Computed values

ScTaCr₄ [F-43m, #216], substitutional Zr impurity at the Sc site (Zr_Sc), 1 out of 4 by PET-MAD-S 1.6 (machine-learned potential) → ΔE_sub -0.19 eV
Ba₅Au₂Ga [I4/mcm, #140], neutral Au-on-Ga antisite (Au_Ga), cell size N_atoms = 32 by r²SCAN+D4+SOC → density of states within about 0.4 eV of the Fermi energy 0.947 states/eV per atom